DFT results

LiY3S3Se2 (space group P-62m) by DFT (PBE) → elastic stiffness coefficient c11 53.65 GPa, elastic stiffness coefficient c12 44.59 GPa, elastic stiffness coefficient c13 18.68 GPa, elastic stiffness coefficient c33 48.21 GPa, elastic stiffness coefficient c44 -2.52 GPa
hexagonal CsMgCl3 (space group P63/mmc), neutral Cs vacancy, 30-atom cell by r2SCAN meta-GGA (remark: doubtful: the moment doesn't fit the electron count, so bands are partly filled on this k-mesh) → total spin magnetic moment of the cell 0.813 μB, largest on-site spin moment 0.046 μB
SiGe5C6 (space group P31m) by DFT (PBEsol) → volume per atom 12.0 Å³ per atom
Au-Ag-In compound AuAg9In2 (space group P4/mmm), Cd-for-In substitution (Cd_In), 1 out of 4 by AM05 (remark: doubtful: it includes the strain energy of another functional's geometry) → ΔE_sub -0.14 eV